Simulation summary

α-cristobalite SiO2(101) surface with 4.9 single silanol groups per nm², band of the Si-O stretch of OH bonded to Si (mixed with the bend of OH bonded to Si; motion of the slab's own bonds; the higher in wavenumber of 2 such; 2 modes per cell) at the reacting site after the step O-H* + SiMe3(OMe) → O-SiMe2(OMe)* + CH4, supercell cross-section 1.6 nm² by r2SCAN+rVV10 (remark: such values missed their lab check in r2SCAN+rVV10; the product may have lower forms) => position of the band's lowest-lying mode in the harmonic approximation 973 cm-1, max. harmonic freq. in the band 1002 cm-1, vibrational wavenumber (harmonic, probing field normal to the surface) 973 cm-1, band position (harmonic, electric vector parallel to the surface) 983 cm-1